zinc-blende BP (F-43m), interstitial Ru / HSE06 (remark: a lower state may be missing; this method missed its lab check on levels) / PL FWHM (300 K, electron capture, initial charge +1) 0.30 eV
β-Si$_{3}$N$_{4}$, substitutional B impurity at the N site, on the 2c site with 3 Si neighbours at a mean 1.73 Å / HSE06 / emission bandwidth at 300 K for hole capture by a center of charge -1 0.70 eV
tetragonal ordered Ge$_{0.25}$Si$_{0.75}$ (P$\bar{4}$m2, no. 115), substitutional Ba impurity at the Ge site, an ordered alloy / HSE06 (remark: this method missed its lab check on levels) / emission bandwidth at 300 K for hole capture by a center of charge -1 0.17 eV
zinc-blende GeSi (F-43m), W on Ge's site / HSE06 / emission bandwidth at 300 K for hole capture by a center of charge -1 0.17 eV
trigonal YOF, Mo at an interstitial site / HSE06 (remark: a lower state may be missing; this method missed its lab check on levels) / emission bandwidth at 300 K for hole capture by a center of charge +1 0.67 eV
LiNbO3-type LiTaO$_{3}$, substitutional H impurity at the O site / DD-RSH-CAM (remark: this method missed its lab check on levels) / emission bandwidth at 300 K for hole capture by a center of charge 0 0.78 eV
monoclinic HfO2 (P21/c), Ta on Hf's site / HSE06 (remark: this method missed its lab check on levels) / emission bandwidth at 300 K for hole capture by a center of charge 0 0.65 eV
rhombohedral AlF$_{3}$, O at an interstitial site / DD-RSH-CAM (remark: a lower state may be missing; this method missed its lab check on levels) / emission bandwidth at 300 K for hole capture by a center of charge -1 1.33 eV
Al7BN8 (Cm), In on Al's site, an ordered alloy, on the 4b site with 4 N neighbours at a mean 1.90 Å / DD-RSH-CAM / PL FWHM (300 K, electron capture, initial charge +3) 0.76 eV
B-Ta$_{2}$O$_{5}$, substitutional Ru impurity at the Ta site / DD-RSH-CAM / PL FWHM (300 K, electron capture, initial charge 0) 0.69 eV
2H-WSe$_{2}$ (P6$_{3}$/mmc, no. 194), substitutional Bi impurity at the Se site / HSE06 (remark: not checked against measurements) / PL FWHM (300 K, electron capture, initial charge 0) 0.17 eV
3C-SiC, substitutional Ge impurity at the C site / HSE06 / PL FWHM (300 K, electron capture, initial charge +1) 0.43 eV
zincblende AlAs, substitutional Pd impurity at the Al site / DD-RSH-CAM / PL FWHM (300 K, electron capture, initial charge 0) 0.24 eV
anatase TiO$_{2}$ (I4$_{1}$/amd, no. 141), substitutional Sn impurity at the Ti site / DD-RSH-CAM (remark: a charge may not be stable) / PL FWHM (300 K, electron capture, initial charge +1) 0.78 eV
2H-MoSe2 (P63/mmc), Br on Se's site / DD-RSH-CAM (remark: this method missed its lab check on levels) / emission bandwidth at 300 K for hole capture by a center of charge 0 0.23 eV
CuAu-ordered Ga$_{0.5}$Al$_{0.5}$As (P$\bar{4}$m2, no. 115), substitutional Ti impurity at the Al site, an ordered alloy / HSE06 (remark: this method missed its lab check on levels) / PL FWHM (300 K, electron capture, initial charge +1) 0.20 eV
monoclinic ordered In$_{0.125}$Al$_{0.875}$N (Cm, no. 8), substitutional La impurity at the Al site, an ordered alloy, on the 2a site with 4 N neighbours at a mean 1.91 Å / DD-RSH-CAM (remark: a charge may not be stable) / PL FWHM (300 K, electron capture, initial charge +1) 0.57 eV
sinoite (Si$_{2}$ON$_{2}$), substitutional As impurity at the N site / DD-RSH-CAM / PL FWHM (300 K, electron capture, initial charge +1) 0.71 eV
α-Ga2O3 (R-3c), W on Ga's site / DD-RSH-CAM / emission bandwidth at 300 K for hole capture by a center of charge +2 0.78 eV
wurtzite GaN (P6$_{3}$mc, no. 186), substitutional Ti impurity at the Ga site / HSE06 (remark: this method missed its lab check on levels) / emission bandwidth at 300 K for hole capture by a center of charge 0 0.57 eV
cristobalite-like GeSe2 (I-42d), W on Ge's site / DD-RSH-CAM / PL FWHM (300 K, electron capture, initial charge +1) 0.31 eV
zincblende GaAs (F$\bar{4}$3m, no. 216), substitutional Ti impurity at the Ga site / DD-RSH-CAM (remark: this method missed its lab check on levels) / emission bandwidth at 300 K for hole capture by a center of charge -1 0.19 eV
diamond cubic Si (Fd$\bar{3}$m, no. 227), substitutional Y / HSE06 (remark: not converged with the cell's size; a charge may not be stable; not checked against measurements) / PL FWHM (300 K, electron capture, initial charge 0) 0.28 eV
YAG (Y3Al5O12) (Ia-3d), Hf on Y's site / HSE06 (remark: this method missed its lab check on levels) / emission bandwidth at 300 K for hole capture by a center of charge 0 0.67 eV
cubic C (Fd$\bar{3}$m, no. 227), Au at an interstitial site / HSE06 (remark: a lower state may be missing; not converged with the cell's size; a charge may not be stable; the guest may have taken a host atom's site; this method missed its lab check on levels) / emission bandwidth at 300 K for hole capture by a center of charge 0 0.78 eV
2H-AlN, Fe at an interstitial site / DD-RSH-CAM (remark: a lower state may be missing; this method missed its lab check on levels) / PL FWHM (300 K, electron capture, initial charge +2) 0.64 eV
monoclinic ordered Sc$_{0.125}$Al$_{0.875}$N (Cm, no. 8), Co at an interstitial site, an ordered alloy / DD-RSH-CAM (remark: a lower state may be missing; this method missed its lab check on levels) / emission bandwidth at 300 K for hole capture by a center of charge +1 0.62 eV
zincblende GaP, substitutional Si impurity at the P site / HSE06 (remark: not checked against measurements) / PL FWHM (300 K, electron capture, initial charge 0) 0.26 eV
cubic MgO (Fm$\bar{3}$m, no. 225), substitutional Se impurity at the O site / DD-RSH-CAM / PL FWHM (300 K, electron capture, initial charge +1) 0.72 eV
zincblende CdS (F$\bar{4}$3m, no. 216), substitutional Zr impurity at the Cd site / DD-RSH-CAM / emission bandwidth at 300 K for hole capture by a center of charge +1 0.40 eV
alpha-Al2O3 (R-3c), Ag on Al's site / DD-RSH-CAM / PL FWHM (300 K, electron capture, initial charge -1) 0.86 eV
h-BN, substitutional Cr impurity at the B site / DD-RSH-CAM (remark: this method missed its lab check on levels) / PL FWHM (300 K, electron capture, initial charge +1) 0.72 eV